Calculated properties

## MoS2–WS2 bilayer stacked AbA–CbC with the upper WS2 layer rotated in plane by 180°, stacking labeled bottom to top, anions in uppercase, strained to a common lattice constant, applied out-of-plane field D/ε0, positive upward, fixed atomic positions
rev-vdW-DF2 results
remark: not checked against measurements
energy relative to AbA BaB stacking at -2 V/nm: 17.84 meV per unit cell
energy relative to AbA BaB stacking at -1 V/nm: 17.84 meV per unit cell
energy relative to AbA BaB stacking at -0.4 V/nm: 17.85 meV per unit cell
energy relative to AbA BaB stacking at 0 V/nm: 17.85 meV per unit cell
energy relative to AbA BaB stacking at 0.4 V/nm: 17.85 meV per unit cell
energy relative to AbA BaB stacking at 1 V/nm: 17.85 meV per unit cell